First-principles data

Formula, System, Method, Remark, Initial-state O 1s binding-energy shift (relative to its element's mean in the defect-free film) [eV], Initial-state O 1s binding-energy shift (relative to the same atom without the defect) [eV]
"a-InGaZnO4 (low density, 5.53 g/cc)", "O atom (bonded to 2 Ga and 1 Zn; 2.91 Å from the defect) at an O vacancy (charge 0; the missing O was bonded to 1 In, 1 Ga and 1 Zn; nearest metals Zn at 1.4 Å, Ga at 1.7 Å, In at 1.9 Å, Zn at 2.8 Å and Zn at 3.4 Å)", DFT-r2SCAN, not checked against measurements; a learned potential made the glass; with the core hole its sign may differ, 0.17, 0.03